| crystal | symmetry | method | hyperbolic bandwidth [eV] | mean interband ε″ (800–2500 nm) |
|---|---|---|---|---|
| CaPd4SnP2 | P4/mmm | DFT (r2SCAN) | 0.00 | 24 |
| Cu6AuGe | P-6m2 | DFT (r2SCAN) | 0.00 | 65 |